r2SCAN ΔSCF on HSE06 geometries gives an Al atom (bonded to 1 F at 1.69 Å, 2 O at 1.74 to 1.81 Å and 1 N at 1.82 Å; bonded to the added F; 0.7 Å into the amorphous Al2O3 from the interface at the N face (000-1) of Al0.25Ga0.75N) at an O vacancy with added 2 F (charge 0; 1.2 Å into the amorphous Al2O3 from the interface at the N face (000-1) of Al0.25Ga0.75N) in a stack of (0001) Al<sub>0.25</sub>Ga<sub>0.75</sub>N capped with Al<sub>2</sub>O<sub>3</sub> (remark: atoms' shifts narrowly missed their lab check; one small model of the interface; the glass has partly ordered; the frozen core made Al's shifts 12% off in test molecules) an Al 2p core-level shift relative to the same atom in the defect-free structure of 0.38 eV.
r2SCAN ΔSCF predicts that an added Al atom (bonded to 4 O at 1.77 to 1.82 Å; 2.8 Å into the monoclinic HfO2(001) from the electrode's outer plane) at Al on Hf's site (2.8 Å into the monoclinic HfO2(001) from the electrode's outer plane) in a stack of monoclinic HfO2(001) between Ti3AlC(001) electrodes (remark: atoms' shifts narrowly missed their lab check; one small model of the interface; the stack's own moments are left out; the frozen core made Al's shifts 12% off in test molecules) has a shift in the aluminum 2p binding energy from its average in the interior of the electrode in the structure without the defect of 3.23 eV.
PBEsol ΔSCF on HSE06 geometries gives an Al atom (bonded to 4 O at 1.82 to 2.05 Å; 1.8 Å from the defect's centre; 0.1 Å into the amorphous Al2O3 from the interface) at an O vacancy (charge 0; 0.6 Å into the amorphous ZrO2 from the interface) in a stack of amorphous Al<sub>2</sub>O<sub>3</sub> with an amorphous ZrO<sub>2</sub> overlayer (remark: atoms' shifts narrowly missed their lab check; one small model of the interface; the frozen core made Al's shifts 12% off in test molecules) an Al 2p core-level shift relative to the same atom in the defect-free structure of -0.66 eV, an initial-state contribution to the Al 2p core-level shift relative to the same atom without the defect of 0.00 eV and an Al 2p ΔBE, final-state part (with defect minus without, same atom) of -0.66 eV.
HSE06 ΔSCF gives an Al atom (bonded to 4 O at 1.70 to 1.89 Å; 0.7 Å into the amorphous InGaZn4O7 from the interface) in a stack of amorphous InGaZn<sub>4</sub>O<sub>7</sub> with an amorphous Al<sub>2</sub>O<sub>3</sub> overlayer (remark: atoms' shifts narrowly missed their lab check; one small model of the interface; the frozen core made Al's shifts 12% off in test molecules; includes this model's interface dipole) a ΔBE(Al 2p) vs. the amorphous Al<sub>2</sub>O<sub>3</sub> interior mean of -0.17 eV.